Computed values

Within RPBE-D3//r²SCAN+rVV10, MeNH2 adsorbed on β-Si3N4(0001) with 6.0 NH2 and 6.0 NH per nm² (coverage 0.67 per nm², intact) (remark: not checked against measurements) is found to have an Ead (negative values indicate attraction to the surface) of -0.36 eV.
Within ωB97M-V//r²SCAN+rVV10, adsorption system of SnCl₄ on hydroxylated HfO₂(-111) (monoclinic phase), 2.3 terminal and 2.3 bridging OH nm^-2 (associative (non-dissociative) adsorption at 0.76 nm⁻²) (remark: not checked against measurements; a bond of the surface opens) is found to have an Ead (negative values indicate attraction to the surface) of -2.18 eV.
RuO₄ on CH₃CH(CH₂)CH₃-covered, Al-terminated RuAl(100) (CH₃CH(CH₂)CH₃ coverage 2.8 nm⁻²) (lateral cell area: 1.07 nm²) was studied in rev-vdW-DF2 (remark: this method missed its lab check on clean surfaces; the surface itself rearranges; the layer rearranges into a higher form than its reference, and a lower one may exist), where its adsorption energy, with more negative values meaning stronger binding equals -7.40 eV and its weakening of adsorption relative to the clean surface (positive if weaker) equals 0.48 eV.
trimethylgallium (TMG) on pristine InP(110) (associative (non-dissociative) adsorption at 0.68 nm⁻²) was studied in r²SCAN+rVV10 (remark: this method missed its lab check; at best metastable, as a reacted form is lower in r2SCAN+rVV10), where its Ead (negative values indicate attraction to the surface) equals -1.24 eV.
Within HSE06-D3//r²SCAN+rVV10, SiMe3(OMe) adsorbed on amorphous Si2N2O with 1.7 NH2, 3.4 OH and 3.4 NH per nm² (associative (non-dissociative) adsorption at 0.85 nm⁻²) (remark: not checked against measurements; one small patch, and a learned potential made the glass; the surface is metastable, as it has a lower form) is found to have an Ead (negative values indicate attraction to the surface) of -0.85 eV.
Within RPBE-D3//r²SCAN+rVV10, AsH3 adsorbed on bare rutile TiO2(110) (coverage 0.87 per nm², intact) (remark: not checked against measurements; depends on the slab's thickness) is found to have an Ead (negative values indicate attraction to the surface) of -0.63 eV.
GeH₄/Cl/Si₀.₅Ge₀.₅(100)-(2×1) with 1 ML Cl, i.e. one Cl per surface dimer atom (associative (non-dissociative) adsorption at 0.82 nm⁻²) was studied in rev-vdW-DF2//r²SCAN+rVV10 (remark: not checked against measurements; one random arrangement of the alloy), where its Ead (negative values indicate attraction to the surface) equals -0.13 eV.
adsorbed CH₂CO on Ir(211) was studied in rev-vdW-DF2 (remark: this method missed its lab check), where its adsorption energy, with more negative values meaning stronger binding equals -2.22 eV and its ΔEf (vs. CH₄(g), H₂O(g), H₂(g)) equals 1.65 eV.
Rh(EtCp)(chd) adsorbed on Rh(111) precovered with 10.2 H per nm² (1.57 nm² cell, chd: 1,3-cyclohexadiene) was studied in optB88-vdW//rev-vdW-DF2 (remark: the same calculation in rev-vdW-DF2 missed its lab check on clean surfaces), where its adsorption energy, with more negative values meaning stronger binding equals -1.38 eV and its weakening of adsorption relative to the clean surface (positive if weaker) equals 0.14 eV.
TiCl₄(ads) on diamond(111) with one C–H bond per topmost C atom (associative (non-dissociative) adsorption at 1.14 nm⁻²) was studied in RPBE-D3//r²SCAN+rVV10 (remark: not checked against measurements; the gap nearly closes, so it's sensitive to the cell and method), where its Ead (negative values indicate attraction to the surface) equals -0.45 eV.
Within RPBE-D3//r²SCAN+rVV10, HCOOH on α-cristobalite SiO₂ (101) with 4.9 F per square nanometre (associative (non-dissociative) adsorption at 0.61 nm⁻²) (remark: not checked against measurements) is found to have an Ead (negative values indicate attraction to the surface) of -0.33 eV.
Within r²SCAN+rVV10, adsorbed CF₃ on a fluorinated α-Al₂O₃ (0001) surface carrying 15.3 bridging F atoms per nm² (associative (non-dissociative) adsorption at 0.73 nm⁻²) (remark: not checked against measurements) is found to have an Ead (negative values indicate attraction to the surface) of -0.21 eV.
AlCl₂F adsorbed on CoAl(110) exposing both Al and Co atoms was studied in rev-vdW-DF2 (remark: this method missed its lab check; some starts fell apart, so it may be short-lived), where its adsorption energy, with more negative values meaning stronger binding equals -2.04 eV and its E_form using solid Al and HCl, HF and H₂ gases as references equals -5.28 eV.
aniline adsorbed on hydroxylated monoclinic ZrO2(-111), with 4.5 bridging OH per nm² (associative (non-dissociative) adsorption at 0.75 nm⁻²) was studied in RPA+rSE@PBEsol//r²SCAN+rVV10 (remark: not checked against measurements; a bond of the surface opens), where its Ead (negative values indicate attraction to the surface) equals -1.39 eV.
Within r²SCAN+rVV10, CHF₃ adsorbed on Si(100)-(2×1) with one OH and one H per dimer, all OH on the same side of the row (associative (non-dissociative) adsorption at 0.85 nm⁻²) (remark: not checked against measurements) is found to have an Ead (negative values indicate attraction to the surface) of -0.33 eV.
adsorbed CH₃I on W(110) was studied in RPBE//rev-vdW-DF2 (remark: the same calculation in rev-vdW-DF2 missed its lab check), where its adsorption energy, with more negative values meaning stronger binding equals -0.53 eV and its ΔEf (vs. CH₄(g), HI(g), H₂(g)) equals 0.20 eV.
Within rev-vdW-DF2//r²SCAN+rVV10, SiMe3Cl adsorbed on fluorinated β-Ga2O3(010), with 2.9 terminal F and 8.7 bridging F per nm² (associative (non-dissociative) adsorption at 0.73 nm⁻²) (remark: not checked against measurements; the surface is metastable, as it has a lower form; at best metastable, as a reacted form is lower in r2SCAN+rVV10) is found to have an Ead (negative values indicate attraction to the surface) of -0.84 eV.
Ni(CO)₄ on Ni/Si-terminated NiSi(111) with 2.6 preadsorbed Si atoms per nm² (lateral cell area: 1.16 nm²) was studied in RPBE//rev-vdW-DF2 (remark: the same calculation in rev-vdW-DF2 missed its lab check on clean surfaces), where its adsorption energy, with more negative values meaning stronger binding equals 0.20 eV.
Within HSE06-D3//r²SCAN+rVV10, Si2H6 adsorbed on hydroxylated hexagonal La2O3(0001), with 10.0 OH per nm² (coverage 0.83 per nm², intact) (remark: not checked against measurements; one of several forms of this termination; the surface is metastable, as it has a lower form) is found to have an Ead (negative values indicate attraction to the surface) of -0.72 eV.
Within rev-vdW-DF2, HNEtMe adsorbed on bare Co(0001) (coverage 1.19 per nm², intact) (remark: the same calculation in r2SCAN+rVV10 missed its lab check) is found to have an Ead (negative values indicate attraction to the surface) of -1.10 eV.
atomic N adsorbed on hydroxylated bixbyite Y2O3(111), with 3.1 bridging OH per nm² (adsorbate surface density 0.52 × 10¹⁸ m⁻²) was studied in RPBE-D3//r²SCAN+rVV10 (remark: not checked against measurements; a bond of the surface opens), where its Ead (negative values indicate attraction to the surface) equals -1.95 eV and its adsorption energy per half N₂ molecule consumed, free N₂ as reference equals 3.10 eV.
Ru(tmm)(CO)3 adsorbed on Ru(0001) precovered with 10.1 H per nm² (1.59 nm² cell, tmm: trimethylenemethane) was studied in optB88-vdW//rev-vdW-DF2 (remark: the same calculation in rev-vdW-DF2 missed its lab check on clean surfaces; an adsorbed state may be short-lived; the search may have missed a lower arrangement of the layer), where its adsorption energy, with more negative values meaning stronger binding equals -2.58 eV and its weakening of adsorption relative to the clean surface (positive if weaker) equals 0.64 eV.
adsorbed CH₃I on Cu(111) was studied in rev-vdW-DF2 (remark: this method missed its lab check), where its adsorption energy, with more negative values meaning stronger binding equals -0.58 eV and its ΔEf (vs. CH₄(g), HI(g), H₂(g)) equals 0.08 eV.
Within rev-vdW-DF2, AlH(CH₃)Cl adsorbed on RhAl(110) exposing both Al and Rh atoms (remark: this method missed its lab check) is found to have an adsorption energy, with more negative values meaning stronger binding of -2.65 eV and an E_form using solid Al and CH₄, HCl and H₂ gases as references of -2.68 eV.
Within r²SCAN+rVV10//rev-vdW-DF2, the CH₂CH₂CH₂CH₂CHCH ring adsorbed on Pt(111) (remark: the same calculation in rev-vdW-DF2 missed its lab check) is found to have an adsorption energy, with more negative values meaning stronger binding of -1.84 eV and a formation energy referenced to gas-phase CH₄ and H₂ of 4.08 eV.
CF₃COOH adsorbed on the clean, buckled-dimer Ge(100)-p(2×2) surface (associative (non-dissociative) adsorption at 0.78 nm⁻²) was studied in r²SCAN+rVV10 (remark: this method missed its lab check), where its Ead (negative values indicate attraction to the surface) equals -0.96 eV.
Within HSE06-D3//r²SCAN+rVV10, NH₂ on amorphous InGaZnO₄ with 6.9 OH/nm² (associative (non-dissociative) adsorption at 0.86 nm⁻²) (remark: not checked against measurements; one small patch, and a learned potential made the glass; the surface is metastable, as it has a lower form; a bond of the surface opens) is found to have an Ead (negative values indicate attraction to the surface) of -0.89 eV.
cyclo[CH2CH2CH2CH2CH2] adsorbed on Al/Sc-terminated Al3Sc(111) was studied in rev-vdW-DF2 (remark: this method missed its lab check), where its adsorption energy, with more negative values meaning stronger binding equals -0.47 eV and its formation energy referenced to gas-phase CH₄ and H₂ equals 2.99 eV.
Within HSE06-D3//r²SCAN+rVV10, SiCl₄ adsorbed on single-layer WSe₂ without a substrate (associative (non-dissociative) adsorption at 0.66 nm⁻²) (remark: not checked against measurements) is found to have an Ead (negative values indicate attraction to the surface) of -0.67 eV.
Within RPBE-D3//r²SCAN+rVV10, acetylacetone (enol) adsorbed on bare bixbyite In2O3(111) (associative (non-dissociative) adsorption at 0.56 nm⁻²) (remark: at best metastable, as a reacted form is lower in r2SCAN+rVV10) is found to have an Ead (negative values indicate attraction to the surface) of -0.91 eV.
ZrCl₄ on the clean Ti-terminated TiN(111) surface (associative (non-dissociative) adsorption at 1.08 nm⁻²) was studied in rev-vdW-DF2 (remark: the same calculation in r2SCAN+rVV10 missed its lab check; partly dissociated, with a bond stretched by over 18%; at best metastable, as a reacted form is lower in r2SCAN+rVV10), where its Ead (negative values indicate attraction to the surface) equals -5.12 eV.
Within rev-vdW-DF2, Ti(C₆H₆)₂ adsorbed on C49 TiSi₂(021) with Si termination (a < c < b setting) (remark: this method missed its lab check) is found to have an adsorption energy, with more negative values meaning stronger binding of -0.89 eV and a formation energy relative to Ti(s), CH₄(g) and H₂(g) of 11.72 eV.